Computed values

Within DFT-r2SCAN, BaYPt$_2$ intermetallic [No. 59] is found to have a mass per unit volume of 9.82 g/cm3, an E$_{compound}$ − E$_{competing}$ phases of 63 meV/atom, a cohesive energy of 5.43 eV atom⁻¹ and a N(E$_F$) of 0.53 per eV per atom.

Within DFT-HSE06, Sr2AlPN4 [I-4] is found to have an E$_f$ of -1.09 eV atom⁻¹.

Within DD-r²SCANH with spin-orbit coupling, BaPbGaTaO$_6$ [No. 216] is found to have an E$_g$^dir − E$_g$ (DD-r2SCANH) of 0.22 eV.

The (211) surface of Na4AgAsSe [Imma] was studied in DFT-r2SCAN, where its surface energy equals 0.45 J/m^2.